Simulation summary

compound & system & theory & remark & result \\
\hline
amorphous oxide with a metal composition of In:Ga:Zn = 4:2:3 & O atom (bonded to 3 In; 2.61 Å from the defect) at an O vacancy holding two H (charge +2; as one H on metal and a hydroxyl; the missing O was bonded to 3 In; nearest metals In at 2.0 Å, In at 2.2 Å, In at 2.2 Å, Ga at 3.0 Å and Zn at 3.1 Å) & LAK on r2SCAN geometries & such values missed their lab check; a learned potential made the glass & ¹⁷O NMR quadrupolar coupling parameter C_Q 5.29 MHz \\
amorphous InGaZnO$_{4}$ quenched at 270 K/ps & O atom (bonded to 1 In and 3 Ga; 3.57 Å from the defect) at interstitial H (charge -1; as H on metal; nearest metals In at 1.7 Å, Zn at 3.0 Å, Ga at 3.2 Å, Zn at 3.4 Å and Zn at 3.5 Å) & DFT-r2SCAN & such values missed their lab check; a learned potential made the glass; usually not the lowest form at this charge & ¹⁷O NMR quadrupolar coupling parameter C_Q 2.39 MHz; electric field gradient asymmetry parameter 0.43 \\
amorphous Ga$_{2}$O$_{3}$ & O atom (bonded to 3 Ga; 2.70 Å from the defect) at an O vacancy (charge 0; the missing O was bonded to 3 Ga; nearest metals Ga at 1.1 Å, Ga at 1.7 Å, Ga at 2.6 Å, Ga at 3.1 Å and Ga at 3.5 Å) & HSE06 on r2SCAN geometries & such values missed their lab check; a learned potential made the glass & ¹⁷O NMR quadrupolar coupling parameter C_Q 5.92 MHz \\
Ga-Zn-O in the amorphous phase (Ga:Zn at. ratio 2:1) & O atom (bonded to 3 Ga; 2.92 Å from the defect) at interstitial H (charge -1; as a hydroxyl; nearest metals Ga at 2.4 Å, Ga at 2.4 Å, Ga at 2.5 Å, Ga at 2.5 Å and Ga at 2.6 Å) & DFT-r2SCAN & such values missed their lab check; a learned potential made the glass; metals trap two of the electrons, and in HSE06 such forms are almost never as stable as charge +1 & ¹⁷O NMR quadrupolar coupling parameter C_Q 3.87 MHz; electric field gradient asymmetry parameter 0.70 \\
In-Ga-O in the amorphous phase (In:Ga at. ratio 1:1) & O atom (bonded to 2 In and 1 Ga; 3.09 Å from the defect) at an O vacancy (charge +2; the missing O was bonded to 2 In and 1 Ga; nearest metals In at 2.2 Å, In at 2.4 Å, Ga at 2.8 Å, Ga at 3.1 Å and Ga at 3.4 Å) & LAK on r2SCAN geometries & such values missed their lab check; a learned potential made the glass; includes a lasting rearrangement of the glass & ¹⁷O NMR quadrupolar coupling parameter C_Q 5.11 MHz \\
amorphous oxide with a metal composition of In:Ga:Zn = 2:2:1 & O atom (bonded to 3 Ga at 1.85 to 2.05 Å), pristine, quenched model 3 & HSE06 on r2SCAN geometries & such values missed their lab check; a learned potential made the glass & ¹⁷O NMR quadrupolar coupling parameter C_Q 5.64 MHz \\
amorphous oxide with a metal composition of In:Ga:Zn = 3:1:1 & O atom (bonded to 1 In and 2 Ga; 3.60 Å from the defect) at interstitial H (charge +1; as a hydroxyl; nearest metals Ga at 2.4 Å, Zn at 2.7 Å, Zn at 2.8 Å, Zn at 2.9 Å and Ga at 3.0 Å) & DFT-r2SCAN & such values missed their lab check; a learned potential made the glass & ¹⁷O NMR quadrupolar coupling parameter C_Q 5.10 MHz; electric field gradient asymmetry parameter 0.40 \\
amorphous oxide with a metal composition of In:Ga:Zn = 3:2:1 & O atom (bonded to 2 In and 1 Ga at 1.80 to 2.17 Å), pristine, quenched model 1 & DFT-r2SCAN & such values missed their lab check; a learned potential made the glass & ¹⁷O NMR quadrupolar coupling parameter C_Q 5.67 MHz; electric field gradient asymmetry parameter 0.10 \\
amorphous Ga-Zn oxide (Ga:Zn = 5:1) & O atom (bonded to 2 Ga and 1 Zn at 1.83 to 1.99 Å) (the higher in coupling of 2 such), defect-free, quenched sample 2 & DFT-r2SCAN & such values missed their lab check; a learned potential made the glass & ¹⁷O NMR quadrupolar coupling parameter C_Q 5.44 MHz; electric field gradient asymmetry parameter 0.45 \\
amorphous In-Ga oxide (In:Ga = 3:1) & O atom (bonded to 2 In and 1 Ga; to 2 In and 2 Ga without the defect; 2.57 Å from the defect) at an O vacancy holding one H (charge -1; as H on metal; the missing O was bonded to 3 In and 1 Ga; nearest metals In at 2.1 Å, Ga at 2.2 Å, In at 2.5 Å, In at 2.7 Å and In at 3.7 Å) & LAK on r2SCAN geometries & such values missed their lab check; a learned potential made the glass; it may ionize in a larger cell; metals trap two of the electrons, and in HSE06 such forms are almost never as stable as charge +1 & ¹⁷O NMR quadrupolar coupling parameter C_Q 5.15 MHz \\
amorphous oxide with a metal composition of In:Ga:Zn = 3:1:2 & O atom (bonded to 2 In and 1 Zn; 3.91 Å from the defect) at interstitial H (charge +1; as a hydroxyl; nearest metals In at 2.6 Å, In at 2.6 Å, In at 2.7 Å, Ga at 2.8 Å and Ga at 2.9 Å) & HSE06 on r2SCAN geometries & such values missed their lab check; a learned potential made the glass; the sign means little, as η is near 1 & ¹⁷O NMR quadrupolar coupling parameter C_Q -4.95 MHz \\
amorphous In$_{2}$O$_{3}$ & O atom (bonded to 3 In; 2.72 Å from the defect) at an O vacancy (charge +2; the missing O was bonded to 4 In; nearest metals In at 2.5 Å, In at 2.6 Å, In at 2.6 Å, In at 2.8 Å and In at 3.3 Å) & DFT-r2SCAN & such values missed their lab check; a learned potential made the glass & ¹⁷O NMR quadrupolar coupling parameter C_Q 5.79 MHz; electric field gradient asymmetry parameter 0.51 \\
In-Zn-O in the amorphous phase (In:Zn at. ratio 1:3) & O atom (bonded to 1 In and 3 Zn at 1.94 to 2.40 Å), pristine, quenched model 2 & HSE06 on r2SCAN geometries & such values missed their lab check; a learned potential made the glass; the sign means little, as η is near 1 & ¹⁷O NMR quadrupolar coupling parameter C_Q 1.31 MHz \\
amorphous Ga-Zn oxide (Ga:Zn = 1:2) & O atom (bonded to 1 Ga and 3 Zn; 3.58 Å from the defect) at an O vacancy holding one H (charge +1; as H on metal; the missing O was bonded to 4 Zn; nearest metals Zn at 1.8 Å, Zn at 2.0 Å, Zn at 2.5 Å, Zn at 3.0 Å and Ga at 3.0 Å) & LAK on r2SCAN geometries & such values missed their lab check; a learned potential made the glass & ¹⁷O NMR quadrupolar coupling parameter C_Q -2.91 MHz \\
amorphous In-Ga-Zn oxide (In:Ga:Zn = 1:3:2) & O atom (bonded to 2 Ga and 1 Zn; 3.10 Å from the defect) at an O vacancy (charge +2; the missing O was bonded to 2 Ga and 1 Zn; nearest metals Ga at 2.3 Å, Zn at 2.7 Å, Ga at 3.2 Å, Ga at 3.4 Å and Zn at 3.5 Å) & HSE06 on r2SCAN geometries & such values missed their lab check; a learned potential made the glass & ¹⁷O NMR quadrupolar coupling parameter C_Q -4.73 MHz \\
In-Ga-O in the amorphous phase (In:Ga at. ratio 2:1) & O atom (neighbours In at 2.06 Å (which has 4 O), In at 2.06 Å (4 O), In at 2.39 Å (6 O); 3.32 Å from the defect) at interstitial H (charge -1; as H on metal; nearest metals Ga at 1.8 Å, In at 1.8 Å, In at 2.9 Å, Ga at 3.0 Å and Ga at 3.3 Å) & LAK on r2SCAN geometries & such values missed their lab check; a learned potential made the glass; usually not the lowest form at this charge & ¹⁷O NMR quadrupolar coupling parameter C_Q 5.54 MHz; electric field gradient asymmetry parameter 0.73 \\
amorphous oxide with a metal composition of In:Ga:Zn = 5:1:6 & O atom (bonded to 2 In and 2 Zn at 1.95 to 2.24 Å), pristine, quenched model 2 & DFT-r2SCAN & such values missed their lab check; a learned potential made the glass & ¹⁷O NMR quadrupolar coupling parameter C_Q -2.42 MHz; electric field gradient asymmetry parameter 0.88 \\
amorphous In-Ga-Zn oxide (In:Ga:Zn = 1:3:6) & O atom (bonded to 1 In, 1 Ga and 1 Zn; 3.23 Å from the defect) at an O vacancy (charge 0; the missing O was bonded to 1 In, 2 Ga and 1 Zn; nearest metals Ga at 1.6 Å, Ga at 1.7 Å, Zn at 1.8 Å, In at 2.8 Å and Ga at 3.2 Å) & DFT-r2SCAN & such values missed their lab check; a learned potential made the glass & ¹⁷O NMR quadrupolar coupling parameter C_Q 5.82 MHz; electric field gradient asymmetry parameter 0.45 \\
amorphous oxide with a metal composition of In:Ga:Zn = 2:3:1 & O atom (bonded to 2 In and 1 Ga; 2.83 Å from the defect) at an O vacancy holding one H (charge -1; as H on metal; the missing O was bonded to 1 In, 2 Ga and 1 Zn; nearest metals Zn at 1.5 Å, Ga at 1.8 Å, Ga at 2.1 Å, Zn at 2.6 Å and In at 3.6 Å) & HSE06 on r2SCAN geometries & such values missed their lab check; a learned potential made the glass; metals trap two of the electrons, and in HSE06 such forms are almost never as stable as charge +1 & ¹⁷O NMR quadrupolar coupling parameter C_Q 5.87 MHz \\
Ga-Zn-O in the amorphous phase (Ga:Zn at. ratio 1:1) & O atom (bonded to 3 Ga; 2.50 Å from the defect) at interstitial H (charge -1; as H on metal; nearest metals Zn at 1.6 Å, Zn at 1.9 Å, Ga at 2.2 Å, Ga at 3.0 Å and Ga at 3.1 Å) & DFT-r2SCAN & such values missed their lab check; a learned potential made the glass; usually not the lowest form at this charge & ¹⁷O NMR quadrupolar coupling parameter C_Q 6.51 MHz; electric field gradient asymmetry parameter 0.39 \\
In-Zn-O in the amorphous phase (In:Zn at. ratio 5:1) & O atom (bonded to 4 In; 3.84 Å from the defect) at an O vacancy (charge +2; the missing O was bonded to 4 In; nearest metals In at 2.3 Å, In at 2.5 Å, In at 2.6 Å, In at 2.7 Å and Zn at 3.2 Å) & LAK on r2SCAN geometries & such values missed their lab check; a learned potential made the glass & ¹⁷O NMR quadrupolar coupling parameter C_Q -2.99 MHz \\
amorphous oxide with a metal composition of In:Ga:Zn = 1:1:2 & O atom (bonded to 2 In and 1 Ga; 2.64 Å from the defect) at an O vacancy holding two H (charge 0; as two H on metals; the missing O was bonded to 1 In and 3 Zn; nearest metals Zn at 1.8 Å, In at 2.1 Å, Zn at 2.1 Å, Zn at 2.6 Å and Zn at 3.5 Å) & DFT-r2SCAN & such values missed their lab check; a learned potential made the glass; the sign means little, as η is near 1 & ¹⁷O NMR quadrupolar coupling parameter C_Q 5.39 MHz; electric field gradient asymmetry parameter 0.90 \\
amorphous In-Ga-Zn oxide (In:Ga:Zn = 1:2:1) & O atom (bonded to 1 In, 1 Ga and 2 Zn at 1.96 to 2.13 Å), defect-free, quenched sample 2 & r2SCAN with semicore states & such values missed their lab check; a learned potential made the glass & ¹⁷O NMR quadrupolar coupling parameter C_Q 2.12 MHz \\
In-Zn-O in the amorphous phase (In:Zn at. ratio 1:1) & O atom (bonded to 3 In; 2.67 Å from the defect) at an O vacancy (charge +2; the missing O was bonded to 4 In; nearest metals In at 2.1 Å, In at 2.3 Å, In at 2.6 Å, In at 2.7 Å and Zn at 3.0 Å) & HSE06 on r2SCAN geometries & such values missed their lab check; a learned potential made the glass; includes a lasting rearrangement of the glass & ¹⁷O NMR quadrupolar coupling parameter C_Q 4.63 MHz \\
amorphous oxide with a metal composition of In:Ga:Zn = 1:4:1 & O atom (bonded to 3 Ga; 2.45 Å from the defect) at an O vacancy holding one H (charge -1; as H on metal; the missing O was bonded to 3 Ga; nearest metals Ga at 1.5 Å, Ga at 1.6 Å, Ga at 2.1 Å, Ga at 2.7 Å and Ga at 3.4 Å) & HSE06 on r2SCAN geometries & such values missed their lab check; a learned potential made the glass; metals trap two of the electrons, and in HSE06 such forms are almost never as stable as charge +1 & ¹⁷O NMR quadrupolar coupling parameter C_Q 5.71 MHz \\